First-principles data

Task: estimate the HSE06 on r2SCAN geometries result for the extrinsic stacking fault on (111) in AlSb (space group F-43m) (remark: not checked against measurements).
Answer: fault energy 25.2 mJ/m²

Q: What does r2SCAN+rVV10 give for a shorted capacitor of tetragonal (P4mm) BaTiO3 (001) between SrO-ended SrVO3(001) electrodes (17 cation planes thick, ending in TiO2, cubic perovskite SrVO3 strained to fit the film, abrupt single-domain model, planes counted from the interface that the polarization points away from) (remark: not checked against measurements)?
A: The mean cation Bader charge in cation plane 13 is 2.30 e, the mean cation Bader charge in cation plane 14 is 1.56 e, the mean cation Bader charge in cation plane 15 is 2.30 e, the mean cation Bader charge in cation plane 16 is 1.56 e and the mean cation Bader charge in cation plane 17 is 2.29 e.

Q: What does CCSD(T)//ωB97X-D3(BJ) give for the gas-phase dissociative electron attachment e⁻ + Pd(allyl)(OH) → Pd(allyl) + OH⁻ (remark: not checked against measurements)?
A: The thermochemical threshold energy at 0 K is 1.84 eV.

Q: What does HSE06 on r2SCAN geometries (VASP) give for Si on P's site at the coherent twin boundary on (111) in BP (space group F-43m) (a rotation twin, charge -1, relative to its site in the bulk on the polar fault's lower-energy side) (remark: not checked against measurements; uncertain by about 0.005 eV from the potential step across the fault)?
A: The site energy (1.0 Å from the fault's middle towards the cation face, in hexagonal stacking) is -0.052 eV and the site energy (1.6 Å from the fault's middle towards the anion face, in cubic stacking) is 0.017 eV.

Q: What does r2SCAN meta-GGA give for H_i near the interfaces of Hf0.5Zr0.5O2 with a SiO2 interlayer on Si(001) (2.0 Å into the amorphous Hf0.5Zr0.5O2 from interface 3, the second interface of SiO2 with Hf0.5Zr0.5O2, bonded to 1 O at charge +1, bonded to 1 Hf + 1 Zr at charge -1, Fermi level at the VBM of Si, against H2 molecules) (remark: one site in one model; its depth differs with its charge; not checked against measurements)?
A: The formation energy (charge -1) is 0.49 eV.

Q: What does r2SCAN+rVV10 give for a loss peak (mostly the O-H stretch of OH bonded to two Hf) in the infrared difference spectrum (after less before, reacting groups only, field normal to the surface, 20 cm-1 line width) of the step O-H* + SiMe3(NMe2) → O-SiMe3* + HNMe2 on OH-terminated monoclinic HfO2(001) (7.6 bridging OH nm⁻²) (lateral cell size 1.1 nm²) (remark: such values missed their lab check in r2SCAN+rVV10; the product may have lower forms)?
A: The harmonic wavenumber is 3819 cm-1.

Q: What does r2SCAN+rVV10 give for a 3-atom Rh cluster on Si(111), with one CH3 on each top Si atom (lowest heaped or upright form) (remark: may include a change of the surface itself)?
A: The shortest Rh-Rh distance within the cluster is 2.29 Å, the shortest distance to a surface H atom is 1.96 Å, the net Bader charge on the cluster is -0.02 e, the net Hirshfeld spin moment on the cluster is 2.9 μB and the adhesion energy against the free cluster frozen in this shape (positive if bound) is 2.03 eV.

Q: What does one-shot HSE06 on r2SCAN+rVV10 orbitals and geometries give for an unsupported (011) nanosheet comprising 8 cationic layers of m-ZrO2 (P21/c) (surface loading of 3 H2O for every 38 Å² of each face) (remark: this method missed its lab check; sensitive to the arrangement of H; the k-mesh can miss a band edge)?
A: The ionisation energy (from the bulk band edge, mean of both faces) is 6.71 eV.

Task: estimate the rev-vdW-DF2 result for W(CH3)2 adsorbed on Si-terminated tetragonal WSi2(112) (remark: this method missed its lab check; some starts fell apart, so it may be short-lived).
Answer: formation energy (against W(s), CH4(g) and H2(g)) 1.12 eV

Q: What does r2SCAN+rVV10 give for the IrAl/Al0.67Sc0.33N/IrAl stack in short circuit ((0001)-oriented wurtzite film, Ir-terminated (001) electrodes) (8 cation planes thick, ordered alloy with zigzag chains of the rarer cation, CsCl-type IrAl strained to fit the film, abrupt single-domain model, at the interface that the polarization points away from) (remark: not checked against measurements; the electrode is strained by up to 5.7%)?
A: The distance from the film's outermost cations to the electrode's first plane is 2.46 Å, the buckling of the electrode's first plane is 0.21 Å, the Bader charge of the nearer half of the electrode is 1.39 e/nm², the mean Bader charge of the film's outermost N is -1.87 e and the greatest height of the film's N beyond its outermost cations is 0.73 Å.

Q: What does ωB97M-V//ωB97X-D3(BJ) give for gaseous GeCl2I2 (name: dichlorodiiodogermane)?
A: The I 5p share of the orbital emptied by vertical ionization is 99 % and the root-mean-square radius of the orbital emptied by vertical ionization is 2.5 Å.

Q: What does ωB97M-V//ωB97X-D3(BJ) give for the gas-phase dissociative ionization e⁻ + MgF(OH) → Mg(OH)⁺ + F + 2 e⁻ (remark: not checked against measurements)?
A: The thermochemical threshold energy at 0 K is 13.39 eV.